{"formula": "trigonal Al2NCl", "sg": "P3m1", "case": "at 8 GPa", "xc": "rVV10", "dilatation ΔV/V [%]": -16.48}
{"formula": "Ruddlesden–Popper Ti3Ag2La2O10", "case": "at 5 GPa", "xc": "DFT (LDA)", "dilatation ΔV/V [%]": -2.978}
{"formula": "trigonal WReS2Se2", "sg": "P3m1", "case": "at 3 GPa", "xc": "PBE+D3(BJ)", "dilatation ΔV/V [%]": -4.579}
{"formula": "trigonal ordered Hf0.5Zr0.5N", "sg": "P3m1", "case": "at 12 GPa", "xc": "DFT-PBEsol", "dilatation ΔV/V [%]": -3.932}
{"formula": "SnPb5C4Ge2", "sg": "P3m1", "case": "at 0.5 GPa", "xc": "DFT-PBEsol", "dilatation ΔV/V [%]": -0.725}
{"formula": "hexagonal MnTe", "sg": "P63/mmc", "case": "at 2 GPa", "xc": "DFT-PBEsol", "dilatation ΔV/V [%]": -4.830}
{"formula": "LaPdInO4", "sg": "I4mm", "case": "at 4 GPa", "xc": "DFT-PBE", "dilatation ΔV/V [%]": -2.967}
{"formula": "tetragonal ordered Hf0.5Ti0.5O2", "sg": "P-4m2", "case": "at 6 GPa", "xc": "DFT-r2SCAN", "dilatation ΔV/V [%]": -2.953}